Calculated properties

DFT (PBEsol) predicts that CdPbF6 (R-3) (at 6 GPa) has an average volume per atom of 13.5 Å3/atom.